DFT results

Cu2InAlO4 (No. 12), +1% strain along the [100] axis, no transverse cell relaxation by PBEsol -> average nearest-neighbor distance ⟨d_NN⟩ 1.897 angstrom, shortest Al–neighbor distance in the first coordination shell 1.917 angstrom, longest Al–neighbour distance in the first coordination sphere 1.979 angstrom
Ta2NbSi6 (C222), +3% biaxial strain in the (001) plane, other dimensions held by r²SCAN -> average nearest-neighbor distance ⟨d_NN⟩ 2.588 angstrom, shortest Ta–neighbor distance in the first coordination shell 2.629 angstrom, longest Ta–neighbour distance in the first coordination sphere 2.924 angstrom
FeCoB (Fmmm), +3% shear strain between [010] and [100] by PBEsol -> average nearest-neighbor distance ⟨d_NN⟩ 2.094 angstrom, shortest Fe–neighbor distance in the first coordination shell 2.134 angstrom, longest Fe–neighbour distance in the first coordination sphere 2.672 angstrom
NbMo3Se8 (No. 25), (001)-plane biaxial strain: -2.25%, cell clamped out of plane by r2SCAN+D3(BJ) -> average nearest-neighbor distance ⟨d_NN⟩ 2.523 angstrom, shortest Mo–neighbor distance in the first coordination shell 2.517 angstrom, longest Mo–neighbour distance in the first coordination sphere 2.533 angstrom
Nb2Mo2CO3 (No. 156), lattice fixed to that of Nb2Mo2CN3 by PBEsol -> average nearest-neighbor distance ⟨d_NN⟩ 2.172 angstrom, mean distance d_avg of the 6 nearest atoms from the O site 2.208 angstrom
CsI (Pm-3m), on the lattice of TlI by PBE -> average nearest-neighbor distance ⟨d_NN⟩ 3.706 angstrom, mean distance d_avg of the 8 nearest atoms from the Cs site 3.706 angstrom
CsPbSnI5 (No. 69), +1% strain along the [010] axis, no transverse cell relaxation by PBE -> average nearest-neighbor distance ⟨d_NN⟩ 3.220 angstrom, shortest Cs–neighbor distance in the first coordination shell 4.049 angstrom, longest Cs–neighbour distance in the first coordination sphere 4.253 angstrom
ZrSnN2Cl2, sheet, both in-plane lattice constants changed by +1% by PBEsol -> average nearest-neighbor distance ⟨d_NN⟩ 2.313 angstrom, height difference Δz between the highest and lowest atoms 6.365 angstrom, shortest N–neighbor distance in the first coordination shell 2.102 angstrom, longest N–neighbour distance in the first coordination sphere 2.286 angstrom
TaS2 (No. 166), (0001)-plane biaxial strain: -1.5%, cell clamped out of plane by PBE+D3(BJ) -> average nearest-neighbor distance ⟨d_NN⟩ 2.456 angstrom, shortest Ta–neighbor distance in the first coordination shell 2.455 angstrom, longest Ta–neighbour distance in the first coordination sphere 2.458 angstrom
Sr2HfTiO6 (No. 25), [001], [010] shear strain component = +3.6% by PBEsol -> average nearest-neighbor distance ⟨d_NN⟩ 2.086 angstrom, shortest Sr–neighbor distance in the first coordination shell 2.659 angstrom, longest Sr–neighbour distance in the first coordination sphere 3.208 angstrom
MnO2 (No. 136), lattice fixed to that of ReO2 by PBEsol -> average nearest-neighbor distance ⟨d_NN⟩ 1.866 angstrom, mean distance d_avg of the 6 nearest atoms from the Mn site 1.968 angstrom
GeSi15 (Amm2), -2.4% biaxial strain in the (010) plane, other dimensions held by PBEsol -> average nearest-neighbor distance ⟨d_NN⟩ 2.316 angstrom, shortest Si–neighbor distance in the first coordination shell 2.311 angstrom, longest Si–neighbour distance in the first coordination sphere 2.367 angstrom
Hf3TiW8 (No. 160), +1.6% strain along the [0001] axis, no transverse cell relaxation by PBE -> average nearest-neighbor distance ⟨d_NN⟩ 2.840 angstrom, shortest W–neighbor distance in the first coordination shell 2.679 angstrom, longest W–neighbour distance in the first coordination sphere 2.721 angstrom
TaMoCo4Ni2 (Amm2), +1.6% biaxial strain in the (010) plane, other dimensions held by LDA -> average nearest-neighbor distance ⟨d_NN⟩ 2.456 angstrom, shortest Ni–neighbor distance in the first coordination shell 2.427 angstrom, longest Ni–neighbour distance in the first coordination sphere 2.644 angstrom
SnPtS4 (No. 12), (001)-plane biaxial strain: +3%, cell clamped out of plane by PBE+D3(BJ) -> average nearest-neighbor distance ⟨d_NN⟩ 2.440 angstrom, shortest S–neighbor distance in the first coordination shell 2.400 angstrom, longest S–neighbour distance in the first coordination sphere 2.598 angstrom
NbSe2, sheet, +2% uniaxial strain along the shortest lattice vector by PBE -> average nearest-neighbor distance ⟨d_NN⟩ 2.613 angstrom, height difference Δz between the highest and lowest atoms 3.318 angstrom, shortest Se–neighbor distance in the first coordination shell 2.613 angstrom, longest Se–neighbour distance in the first coordination sphere 2.622 angstrom, in-plane lateral strain -0.363 %